thiospinel CoRh2S4 (Fd-3m); r2SCAN; rms displacement along one axis at 0 K (Co): 0.042 Å; rms displacement along one axis at 0 K (Rh): 0.032 Å; rms displacement along one axis at 0 K (S): 0.045 Å
ZrSnSi₂O₇ (No. 5); r2SCAN; elastic constant (C46): 29.9 GPa
SrAuO₂ (No. 12), 600 K; r2SCAN; median free path (heat carriers): 12 nm; median speed (heat carriers): 1.9 km/s; median lifetime (heat carriers): 6.6 ps
hexagonal FeInO3 (P63/mmc); r²SCAN+U and HSE06; strongest infrared line: 362 cm-1; strongest infrared line's intensity: 1527 km/mol; total infrared intensity: 4007 km/mol; highest polar longitudinal frequency: 661 cm-1
quartz-type boron arsenate; r2SCAN; rms displacement along one axis at 0 K (B): 0.051 Å; rms displacement along one axis at 0 K (As): 0.033 Å; rms displacement along one axis at 0 K (O): 0.056 Å
Zr₅Sb₄ (No. 193); r2SCAN; rms displacement along one axis at 0 K (Zr): 0.039 Å; rms displacement along one axis at 0 K (Sb): 0.035 Å
WMoSe₄ (No. 164); r²SCAN+rVV10; highest mode slope: 2.1 cm-1/GPa; highest mode Gruneisen parameter: 0.23; least Gruneisen parameter of modes from 50 cm-1: 0.2; bulk modulus: 39 GPa
ZnIn2SnAs4 (I-42m), at 600 K; r²SCAN+rVV10; frequency below which heat is carried (50%): 35 cm-1; frequency below which heat is carried (90%): 86 cm-1
AgHg2GaS4 (I-42m); r2SCAN; percent change of axes for 1 percent of volume (a): 0.30; percent change of axes for 1 percent of volume (c): 0.41
MgB2O4 (C2/c); r2SCAN; highest mode slope: 3.8 cm-1/GPa; highest mode Gruneisen parameter: 0.53; least Gruneisen parameter of modes from 50 cm-1: 0.25; bulk modulus: 157 GPa
Na₂CuAs (No. 63); r²SCAN + SOC (remark: The undoped crystal's own electrons and holes change the coefficient by 10 μV/K or more up to 10¹⁹ per cm³ at 900 K, and the second set's often at heavier doping and lower temperature too. Those values hang on the gap, and on giving electrons and holes the same relaxation time. r2SCAN usually makes a gap too narrow. HSE06 gives these bands a gap of 1.27 eV); undoped conductivity over relaxation time (a, 600 K): 0.00076 ×10¹⁸ per Ω m s; undoped conductivity over relaxation time (a, 900 K): 0.024 ×10¹⁸ per Ω m s; undoped conductivity over relaxation time (b, 600 K): 0.00093 ×10¹⁸ per Ω m s; undoped conductivity over relaxation time (b, 900 K): 0.033 ×10¹⁸ per Ω m s; undoped conductivity over relaxation time (c, 600 K): 0.0043 ×10¹⁸ per Ω m s; undoped conductivity over relaxation time (c, 900 K): 0.14 ×10¹⁸ per Ω m s
TlAs₂O₆ (No. 162); r²SCAN + SOC; undoped Seebeck coefficient (a, 900 K): -703 μV/K; undoped Seebeck coefficient (c, 900 K): -500 μV/K
CaAlSiO4F (C2/c); r2SCAN; highest polar longitudinal frequency: 1034 cm-1
Rb3In(IO3)6 (P-1); r2SCAN; electron Frohlich coupling: 3.12; electron polaron binding: 125 meV; electron polaron mass: 1.6 m_e; hole Frohlich coupling: 4.73; hole polaron binding: 197 meV; mean longitudinal polar phonon: 38 meV
Al₂Ge₂O₇ (No. 14); HSE06; electronic permittivity: 2.92; refractive index: 1.71; birefringence: 0.032; reflectance below the gap: 0.068; electronic polarisability: 11.6 Å³ per formula unit
CaTi(BO₃)₂ (No. 148); r2SCAN; electronic permittivity: 3.81; ionic permittivity: 10.6; refractive index: 1.95; birefringence: 0.217; reflectance below the gap: 0.104; electronic polarisability: 12.1 Å³ per formula unit